bare W(110), inhibitor layer of methanethiol (bound by MeSH → CH3S* + ½ H2), 1.48 nm² cell, 0.7 molecules per nm²; r2SCAN+rVV10 (remark: its electronic state is in doubt); fraction of the surface covered by the molecules' van der Waals spheres 0.09; diameter of the widest opening 10.8 Å; mean height of the molecules' top atoms above the surface 4.1 Å
bare molybdenum(110), inhibitor layer of trimethoxy(propyl)silane (bound by Si(nPr)(OMe)3 → SiC5H13O2* + CH2O* + ½ H2), 1.54 nm² cell, 0.7 molecules per nm²; r2SCAN+rVV10 (remark: the first product reacted further); fraction of the surface covered by the molecules' van der Waals spheres 0.39; diameter of the widest opening 6.5 Å; mean height of the molecules' top atoms above the surface 5.0 Å
NH₂-functionalized α-cristobalite SiO₂(101) (4.9 groups nm⁻²), inhibitor layer of butanethiol (bound by BuSH + NH2* → C4H9S* + NH3), 1.63 nm² cell, 0.6 molecules per nm²; r2SCAN+rVV10 (remark: the slab has a lower form; this layer may not form); fraction of the surface covered by the molecules' van der Waals spheres 0.21; diameter of the widest opening 10.5 Å; mean height of the molecules' top atoms above the surface 3.0 Å
bare copper(111), inhibitor layer of trimethoxy(propyl)silane (bound by Si(nPr)(OMe)3 → SiC6H15O3* + ½ H2), 1.48 nm² cell, 0.7 molecules per nm²; r2SCAN+rVV10 (remark: this layer may not form); fraction of the surface covered by the molecules' van der Waals spheres 0.35; diameter of the widest opening 6.9 Å; mean height of the molecules' top atoms above the surface 6.3 Å
bare TiN(100), inhibitor layer of diethyl sulfide (bound by Et2S → C2H5S* + C2H5*), 1.78 nm² cell, 0.6 molecules per nm²; r2SCAN+rVV10; fraction of the surface covered by the molecules' van der Waals spheres 0.23; diameter of the widest opening 9.9 Å; mean height of the molecules' top atoms above the surface 4.1 Å
bare ruthenium(0001), inhibitor layer of (dimethylamino)dimethyl(3,3,3-trifluoropropyl)silane (bound by SiMe2(C2H4CF3)(NMe2) → SiC7H15NF3* + ½ H2), 1.57 nm² cell, 0.6 molecules per nm²; r2SCAN+rVV10; fraction of the surface covered by the molecules' van der Waals spheres 0.36; diameter of the widest opening 7.5 Å; mean height of the molecules' top atoms above the surface 5.4 Å
a-HfO₂ with a surface OH coverage of 6.7 per nm², full inhibitor layer of benzaldehyde (bound by benzaldehyde → benzaldehyde*), 1.19 nm² cell, 0.8 molecules per nm²; r2SCAN+rVV10 (remark: one more molecule would fit; one patch of a glass that a learned potential made; this layer may not form); fraction of the surface covered by the molecules' van der Waals spheres 0.32; diameter of the widest opening 7.8 Å; mean height of the molecules' top atoms above the surface 2.5 Å
a-Al₂O₃ with a surface OH coverage of 7.2 per nm², inhibitor layer of hexafluoroacetylacetone (enol) (bound by Hhfac + OH* → C5HO2F6* + H2O), 1.11 nm² cell, 0.9 molecules per nm²; r2SCAN+rVV10 (remark: one patch of a glass that a learned potential made; the slab has a lower form); fraction of the surface covered by the molecules' van der Waals spheres 0.38; diameter of the widest opening 5.7 Å; mean height of the molecules' top atoms above the surface 3.0 Å